Calculated properties

[DFT (r2SCAN)] GaN, boron-lithium pair (B(Ga)–Li(Ga)), net spin 0 μB at charge 0 and 1 μB at charge -1 (remark: the same atoms are lower as another defect; the spin is unsure; one charge would lose its carrier to a band; this method missed its lab check): charge-state transition level (0/-) referenced to the VBM = -0.07 eV, charge-state transition level (0/-) under the CBM = 2.43 eV
[ωB97M-V//ωB97X-D3(BJ)] the gas-phase ion-pair formation e⁻ + SiMe3(hfac) → SiMe3⁺ + hfac⁻ + e⁻, hfac: hexafluoroacetylacetonato (remark: not checked against measurements): 0 K thermochemical limit for the reaction = 6.75 eV
[r2SCAN on HSE06 geometries] polar orthorhombic HfO2 (Pca2_1), substitutional tantalum impurity at the hafnium site (Ta(Hf)), charge -2, spin 1/2, about C1 symmetry, nucleus: Hf with 7 O at 2.07 to 2.21 Å, 3.51 Å from the atom with the most spin (remark: hardly checked against measurements for such a metal; this charge is never the stable one; the electron may be partly the host's own; the isotropic part lacks core polarization): Hf-177 isotropic HFCC = 6.70 MHz, axial part (A∥ − A_iso)/2 of the ¹⁷⁷Hf hyperfine tensor = -0.28 MHz
[DFT (r2SCAN)] ordered In0.5Al0.5P (P-4m2), substitutional tin impurity at the indium site (Sn(In)): unpaired-electron count n_unp at a net charge of +1 = 0.0, unpaired-electron count n_unp at a net charge of 0 = 1
[binary-encounter-Bethe (BEB) theory on G0W0 levels//ωB97X-D3(BJ)] gaseous HN3, name: hydrazoic acid (remark: not checked against measurements): Maxwellian electron-impact ionization rate coefficient at Te = 2 eV = 7.7e-17 m³/s, Maxwellian electron-impact ionization rate coefficient at Te = 3 eV = 7.1e-16 m³/s, Maxwellian electron-impact ionization rate coefficient at Te = 5 eV = 5.2e-15 m³/s, Maxwellian electron-impact ionization rate coefficient at Te = 10 eV = 3e-14 m³/s
[hybrid DFT (HSE06)] zircon-type HfSiO4, substitutional titanium impurity at the hafnium site (Ti(Hf)), charge -2, spin 1, about Cs symmetry, nucleus: Si with 4 O at 1.60 to 1.63 Å, 3.53 Å from the atom with the most spin (remark: the isotropic part lacks core polarization): ²⁹Si isotropic hyperfine coupling constant = -3.55 MHz, axial spin-dipolar term b of the ²⁹Si A-tensor (A∥ = a_iso + 2b) = 0.36 MHz
[r2SCAN+rVV10] (101)-oriented alpha-cristobalite SiO2 with 4.9 Q3 Si-OH surface sites per nm², band of the O-H stretch of weakly hydrogen-bonded OH bonded to Si (the lower in wavenumber of 2 such; one mode per cell) at the reacting site before the step O-HfI3* + NH3 → O-HfI2(NH2)* + HI (earlier: HfI4 binds at O-H and loses I as HI), 1.6 nm² cell (remark: not checked against measurements): surface-normal component of the infrared intensity per cell = 120 km/mol
[HSE06 (relaxed in HSE06)] substitutional fluorine impurity (F_O) in amorphous In-Ga-Zn-O of composition In:Ga:Zn = 2:1:1, at an O site originally bonded to Ga at 1.86 Å, Ga at 1.90 Å, In at 2.05 Å, Fermi level at the conduction band minimum, against ½F2 and ½O2 (remark: a learned potential made the glass; not checked against measurements; one site in one model; includes a lasting rearrangement of the glass): defect formation energy, q = +1 = -1.09 eV